At the r2SCAN shifted to the HSE06 gap level, the rubidium thallium magnesium fluoride RbTlMgF4 [I4mm, no. 107] shows a direct absorption onset at α = 1 μm⁻¹ of 5.35 eV, a calculated absorption threshold measured from the band-gap energy of 0.00 eV, a direct absorption onset at α = 10 μm⁻¹ of 5.36 eV, a coefficient of direct absorption for 589 nm light of 0.00 per μm and a limiting efficiency of a 0.5-micrometre-thick solar cell based on the direct absorption spectrum of 0.0 %.

At the r2SCAN+rVV10 shifted to the HSE06 gap level, C14H16F2O2 [P-1, no. 2] shows a direct absorption onset at α = 1 μm⁻¹ of 5.37 eV, a calculated absorption threshold measured from the band-gap energy of 0.08 eV, a direct absorption onset at α = 10 μm⁻¹ of 5.54 eV, a coefficient of direct absorption for 589 nm light of 0.00 per μm and a limiting efficiency of a 0.5-micrometre-thick solar cell based on the direct absorption spectrum of 0.0 %.

At the r2SCAN shifted to the HSE06 gap level, K4PbF6 [R-3c] shows a direct absorption onset at α = 1 μm⁻¹ of 6.21 eV, a calculated absorption threshold measured from the band-gap energy of 0.06 eV, a direct absorption onset at α = 10 μm⁻¹ of 6.22 eV, a coefficient of direct absorption for 589 nm light of 0.00 per μm and a limiting efficiency of a 0.5-micrometre-thick solar cell based on the direct absorption spectrum of 0.0 %.

At the r2SCAN shifted to the HSE06 gap level, Fr2TeO2F4 [C2/m, no. 12] shows a direct absorption onset at α = 1 μm⁻¹ of 5.45 eV, a calculated absorption threshold measured from the band-gap energy of 0.52 eV, a direct absorption onset at α = 10 μm⁻¹ of 6.06 eV, a coefficient of direct absorption for 589 nm light of 0.00 per μm and a limiting efficiency of a 0.5-micrometre-thick solar cell based on the direct absorption spectrum of 0.0 %.

According to r2SCAN+U shifted to the HSE06 gap, the cesium silver cerium bromide CsAg2CeBr6 [R3, no. 146] has a direct absorption onset at α = 1 μm⁻¹ of 3.35 eV, a calculated absorption threshold measured from the band-gap energy of 0.18 eV, a direct absorption onset at α = 10 μm⁻¹ of 4.87 eV, a coefficient of direct absorption for 589 nm light of 0.00 per μm and a limiting efficiency of a 0.5-micrometre-thick solar cell based on the direct absorption spectrum of 1.2 %.

At the r2SCAN shifted to the HSE06 gap level, calcite-type strontium carbonate shows a direct absorption onset at α = 1 μm⁻¹ of 7.22 eV, a calculated absorption threshold measured from the band-gap energy of 0.66 eV, a direct absorption onset at α = 10 μm⁻¹ of 8.26 eV, a coefficient of direct absorption for 589 nm light of 0.00 per μm and a limiting efficiency of a 0.5-micrometre-thick solar cell based on the direct absorption spectrum of 0.0 %.

According to r2SCAN+rVV10 shifted to the HSE06 gap, C16H13BrN2O3 [Cc, no. 9] has a direct absorption onset at α = 1 μm⁻¹ of 3.34 eV, a calculated absorption threshold measured from the band-gap energy of 0.14 eV, a direct absorption onset at α = 10 μm⁻¹ of 3.34 eV, a coefficient of direct absorption for 589 nm light of 0.00 per μm and a limiting efficiency of a 0.5-micrometre-thick solar cell based on the direct absorption spectrum of 2.0 %.

According to r2SCAN shifted to the HSE06 gap, the cesium calcium niobium oxide Cs2CaNb2O7 [I4/mmm, no. 139] has a direct absorption onset at α = 1 μm⁻¹ of 4.09 eV, a calculated absorption threshold measured from the band-gap energy of 1.20 eV, a direct absorption onset at α = 10 μm⁻¹ of 4.73 eV, a coefficient of direct absorption for 589 nm light of 0.00 per μm and a limiting efficiency of a 0.5-micrometre-thick solar cell based on the direct absorption spectrum of 0.0 %.

At the r2SCAN+rVV10 shifted to the HSE06 gap level, C6H14N2O10 [P-1, no. 2] shows a direct absorption onset at α = 1 μm⁻¹ of 4.38 eV, a calculated absorption threshold measured from the band-gap energy of 0.11 eV, a direct absorption onset at α = 10 μm⁻¹ of 5.86 eV, a coefficient of direct absorption for 589 nm light of 0.00 per μm and a limiting efficiency of a 0.5-micrometre-thick solar cell based on the direct absorption spectrum of 0.0 %.

At the r2SCAN+rVV10 shifted to the HSE06 gap level, KAg2SbBr6 [R3, no. 146] shows a direct absorption onset at α = 1 μm⁻¹ of 3.45 eV, a calculated absorption threshold measured from the band-gap energy of 0.20 eV, a direct absorption onset at α = 10 μm⁻¹ of 3.75 eV, a coefficient of direct absorption for 589 nm light of 0.00 per μm and a limiting efficiency of a 0.5-micrometre-thick solar cell based on the direct absorption spectrum of 1.7 %.

At the r2SCAN+rVV10 shifted to the HSE06 gap level, LiTcO4·3H2O [P6_3mc, no. 186] shows a direct absorption onset at α = 1 μm⁻¹ of 5.10 eV, a calculated absorption threshold measured from the band-gap energy of 0.04 eV, a direct absorption onset at α = 10 μm⁻¹ of 5.13 eV, a coefficient of direct absorption for 589 nm light of 0.00 per μm and a limiting efficiency of a 0.5-micrometre-thick solar cell based on the direct absorption spectrum of 0.0 %.

According to r2SCAN+rVV10 shifted to the HSE06 gap, CsRbGeSeS2 [C2/m, no. 12] has a direct absorption onset at α = 1 μm⁻¹ of 3.47 eV, a calculated absorption threshold measured from the band-gap energy of 0.40 eV, a direct absorption onset at α = 10 μm⁻¹ of 4.01 eV, a coefficient of direct absorption for 589 nm light of 0.00 per μm and a limiting efficiency of a 0.5-micrometre-thick solar cell based on the direct absorption spectrum of 1.3 %.

According to r2SCAN+rVV10 shifted to the HSE06 gap, C10H6CrO5 [P-1, no. 2] has a direct absorption onset at α = 1 μm⁻¹ of 3.39 eV, a calculated absorption threshold measured from the band-gap energy of 0.02 eV, a direct absorption onset at α = 10 μm⁻¹ of 3.51 eV, a coefficient of direct absorption for 589 nm light of 0.00 per μm and a limiting efficiency of a 0.5-micrometre-thick solar cell based on the direct absorption spectrum of 1.7 %.

At the r2SCAN+rVV10 shifted to the HSE06 gap level, C15H8F5NO3 [P21] shows a direct absorption onset at α = 1 μm⁻¹ of 4.46 eV, a calculated absorption threshold measured from the band-gap energy of 0.04 eV, a direct absorption onset at α = 10 μm⁻¹ of 4.46 eV, a coefficient of direct absorption for 589 nm light of 0.00 per μm and a limiting efficiency of a 0.5-micrometre-thick solar cell based on the direct absorption spectrum of 0.0 %.

At the r2SCAN shifted to the HSE06 gap level, Na3Rh3GeO8 [R-3m, no. 166] shows a direct absorption onset at α = 1 μm⁻¹ of 3.49 eV, a calculated absorption threshold measured from the band-gap energy of 0.31 eV, a direct absorption onset at α = 10 μm⁻¹ of 3.82 eV, a coefficient of direct absorption for 589 nm light of 0.00 per μm and a limiting efficiency of a 0.5-micrometre-thick solar cell based on the direct absorption spectrum of 1.4 %.

According to r2SCAN shifted to the HSE06 gap, the sodium vanadium oxide Na5VO5 [Pbcm, no. 57] has a direct absorption onset at α = 1 μm⁻¹ of 3.70 eV, a calculated absorption threshold measured from the band-gap energy of 0.02 eV, a direct absorption onset at α = 10 μm⁻¹ of 3.80 eV, a coefficient of direct absorption for 589 nm light of 0.00 per μm and a limiting efficiency of a 0.5-micrometre-thick solar cell based on the direct absorption spectrum of 0.6 %.

According to r2SCAN+rVV10 shifted to the HSE06 gap, the sodium silver bromide Na2AgBr3 [Immm, no. 71] has a direct absorption onset at α = 1 μm⁻¹ of 4.83 eV, a calculated absorption threshold measured from the band-gap energy of 1.31 eV, a direct absorption onset at α = 10 μm⁻¹ of 5.10 eV, a coefficient of direct absorption for 589 nm light of 0.00 per μm and a limiting efficiency of a 0.5-micrometre-thick solar cell based on the direct absorption spectrum of 0.0 %.

At the r2SCAN shifted to the HSE06 gap level, Cs2AgClF8 [Immm, no. 71] shows a direct absorption onset at α = 1 μm⁻¹ of 4.22 eV, a calculated absorption threshold measured from the band-gap energy of 0.84 eV, a direct absorption onset at α = 10 μm⁻¹ of 4.93 eV, a coefficient of direct absorption for 589 nm light of 0.00 per μm and a limiting efficiency of a 0.5-micrometre-thick solar cell based on the direct absorption spectrum of 0.1 %.

At the r2SCAN shifted to the HSE06 gap level, the rubidium sodium aluminum fluoride Rb2NaAl3F12 [P2_1/m, no. 11] shows a direct absorption onset at α = 1 μm⁻¹ of 9.52 eV, a calculated absorption threshold measured from the band-gap energy of 0.17 eV, a direct absorption onset at α = 10 μm⁻¹ of 10.62 eV, a coefficient of direct absorption for 589 nm light of 0.00 per μm and a limiting efficiency of a 0.5-micrometre-thick solar cell based on the direct absorption spectrum of 0.0 %.

At the r2SCAN+rVV10 shifted to the HSE06 gap level, C26H34N2O4 [P-1, no. 2] shows a direct absorption onset at α = 1 μm⁻¹ of 2.97 eV, a calculated absorption threshold measured from the band-gap energy of 0.03 eV, a direct absorption onset at α = 10 μm⁻¹ of 2.98 eV, a coefficient of direct absorption for 589 nm light of 0.00 per μm and a limiting efficiency of a 0.5-micrometre-thick solar cell based on the direct absorption spectrum of 4.8 %.

At the r2SCAN shifted to the HSE06 gap level, EuGe(PO4)2 [C2/m] shows a direct absorption onset at α = 1 μm⁻¹ of 2.96 eV, a calculated absorption threshold measured from the band-gap energy of 0.22 eV, a direct absorption onset at α = 10 μm⁻¹ of 8.71 eV, a coefficient of direct absorption for 589 nm light of 0.00 per μm and a limiting efficiency of a 0.5-micrometre-thick solar cell based on the direct absorption spectrum of 5.2 %.

According to r2SCAN+rVV10 shifted to the HSE06 gap, LiSH·H2O [C2/m] has a direct absorption onset at α = 1 μm⁻¹ of 5.57 eV, a calculated absorption threshold measured from the band-gap energy of 0.08 eV, a direct absorption onset at α = 10 μm⁻¹ of 6.17 eV, a coefficient of direct absorption for 589 nm light of 0.00 per μm and a limiting efficiency of a 0.5-micrometre-thick solar cell based on the direct absorption spectrum of 0.0 %.

At the r2SCAN+rVV10 shifted to the HSE06 gap level, C10H4I2 [P2_1/c, no. 14] shows a direct absorption onset at α = 1 μm⁻¹ of 3.39 eV, a calculated absorption threshold measured from the band-gap energy of 0.01 eV, a direct absorption onset at α = 10 μm⁻¹ of 3.43 eV, a coefficient of direct absorption for 589 nm light of 0.00 per μm and a limiting efficiency of a 0.5-micrometre-thick solar cell based on the direct absorption spectrum of 1.7 %.

At the r2SCAN+rVV10 shifted to the HSE06 gap level, C7H6N2O5 [Cc, no. 9] shows a direct absorption onset at α = 1 μm⁻¹ of 3.69 eV, a calculated absorption threshold measured from the band-gap energy of 0.01 eV, a direct absorption onset at α = 10 μm⁻¹ of 3.71 eV, a coefficient of direct absorption for 589 nm light of 0.00 per μm and a limiting efficiency of a 0.5-micrometre-thick solar cell based on the direct absorption spectrum of 0.6 %.